Compound & Space group & Case & Method & Remark & Result & expt. \\
\hline
TiVGe & P-62m & - & HSE06 & - & calculated band gap E$_g$ 0.00 eV & - \\
vanadium disulfide (VS$_2$) & #166 & - & r²SCAN+D3(BJ) & - & net spin moment 0.31 μ_B/atom & - \\
TaHf$_2$Se$_4$Te$_2$ & #156 & - & HSE06+D3(BJ) & - & elastic tensor component C$_{33}$ 66.92 GPa; elastic tensor component C$_{44}$ 24.29 GPa; polycrystalline Poisson's ratio ν (Hill average) 0.198 & - \\
Zn$_2$PdMo & #123 & - & r²SCAN+SOC & - & atomic volume 14.3 Å3/atom & - \\
AgCu2Br4 & I-4 & on the lattice of AgCu2I4 & PET-OMat-S (machine-learned potential) & - & frequency of the lowest Γ-point optical mode (negative values denote imaginary frequencies) 37.11 1/cm & - \\
chalcopyrite CuBSe2 & I-42d & - & r2SCAN & without LO-TO splitting & highest optical phonon frequency at Γ 580 1/cm & - \\
Al3NP2 & Imm2 & at 10 GPa & r2SCAN & without LO-TO splitting & highest optical phonon frequency at Γ 730 1/cm & - \\
ZnPtAgSc & #216 & - & LDA & without LO-TO splitting & highest optical phonon frequency at Γ 249 1/cm & - \\
Sc3PdAg2 & P4/mmm & - & PET-OMat-S (machine-learned potential) & without LO-TO splitting & highest optical phonon frequency at Γ 218 1/cm & - \\
Ti$_5$TaC$_3$N$_3$ & #99 & - & PBEsol & - & resistivity ρ at 300 K 20.9 μΩ·cm & - \\
Sc2In2Al3N7 & R3m & - & PET-OMat-S (machine-learned potential) & - & atomic volume 10.6 Å3/atom & - \\
NiPdSi$_4$ & #166 & - & LDA & - & average DOS within approximately ±0.2 eV of the Fermi level 0.333 states/eV per atom & - \\
ZnHg$_2$SeTe$_2$ & #44 & -3.6% uniaxial strain along [100], other dimensions held & HSE06 & - & calculated E$_g$ (direct) 0.289 eV; strain energy 9.953 meV per atom; axial stress under uniaxial loading (tensile positive) -2.917 GPa & - \\
Zn$_2$TeSe & #8 & +1.6% biaxial strain in the (001) plane & PBEsol & doubtful & static dielectric constant 9.8 & - \\
TiLi$_2$Cl$_6$ & #148 & - & SG4 & doubtful: it includes the strain energy of another functional's geometry & E$_{form}$ -1.64 eV per atom & - \\
sinoite (disilicon dinitride oxide) & - & +2.25% shear strain between [001] and [100] & HSE06+BSE & - & index of refraction at 589 nm (excitons included) 1.921 & unstrained Si2N2O (sinoite, Cmc21): refractive index = 1.74 (at 589 nm, least principal value) \\